DFT results

[r2SCAN] cubic MnY₂Se₄ (Fd3̄m, No. 227), neutral selenium interstitial (Seᵢ), 28-atom supercell: net μ_spin per cell = 20 μ_B, largest local magnetic moment (spin contribution) = 4.504 μ_B
[BEEF-vdW] triclinic Bi₂ZnF₁₂ (P1̄, No. 2), 2D sheet, thickness of 2 layers: E_vac − E_VBM = 10.90 eV
[LDA] tetragonal Ni₃CoFe₆ (P4mm, No. 99): density of electronic states g(E) within roughly 0.4 eV on either side of the Fermi level = 1.256 states/eV per atom, spin polarisation near the Fermi level = -11.22 %, largest local magnetic moment (spin contribution) = 2.482 μ_B
[optB88-vdW] HfPt2S6 (R-3), sheet, 1 layer (remark: doubtful: it includes the strain energy of another functional's geometry): heat of formation = -0.80 eV per atom
[PBEsol] Ru₂TiGe, film, in (110) orientation,, ≈8 Å thick, Ge → Si substitution at the outermost Ge sites: density of electronic states g(E) within roughly 0.2 eV on either side of the Fermi level = 0.544 states/eV per atom
[r2SCAN] Pb₃S₂I₂, film, in (110) orientation,, thickness: approx. 12 Å, indexing: ordered cell, substitution: Ge for outermost Pb: CBM depth below vacuum = 3.82 eV
[LDA] tetragonal Ta₃B₂ (P4/mbm, No. 127), hafnium at the tantalum position (Hf(Ta)) (12-fold site), 1 out of 24 (remark: doubtful: the average over energy may be far from the value at the Fermi level itself, and can even change the other way): density of electronic states g(E) within roughly 0.4 eV on either side of the Fermi level = 0.320 states/eV per atom
[PBEsol] K3BiO4 (P-1), (110) surface, 7.6 Å film: calculated bandgap = 1.36 eV
[r2SCAN] Cu₂V, film, in (101) orientation,, approx. thickness: 10 Å, orientation: {331} (parent cubic basis), substitution: Au for outermost Cu: net spin moment = 0.26 μB/atom
[r2SCAN] RbAgS3 (C2/c): atomic volume = 27.2 Å³/atom
[LDA] tetragonal Ga₂AgLiS₄ (I4̄2m, No. 121), zinc at the gallium position (Zn(Ga)), 1 out of 8 (remark: doubtful: the moment doesn't fit the electron count, so bands are partly filled on this k-mesh): calculated largest energy gap near the Fermi level = 1.426 eV, calculated energy separation between the highest filled and lowest empty states = 0.000 eV
[PET-OMat-S+D3(BJ) (machine-learned potential)] monoclinic Be₂MgTe₃ (Cc, No. 9): G_VRH = 25.05 GPa, Hill Young's modulus E_H = 64.51 GPa, Poisson's ratio (Hill) = 0.288, polycrystalline longitudinal sound velocity = 4.235 km s⁻¹, polycrystalline shear wave velocity = 2.312 km s⁻¹, elastic-constant Debye temperature T_D = 262.2 K